interstitial Zn near a-SiO2 on a-InGaZnO4, model 2, 0.7 Å into the amorphous SiO2 from interface 1, bonded to 4 O at charge +2, bonded to 4 O at charge 0; r2SCAN (remark: one site in one model; shallow levels aren't counted; includes a wider rearrangement of the stack); stable charge across the gap of amorphous InGaZnO4 2 e